Computed values

NiSi2 [Fm-3m], (110) surface, 11.4 Å film / DFT-PBE / work function Φ: 4.6 eV [experimental value: NiSi2 (Fm-3m): work function 5.03 eV]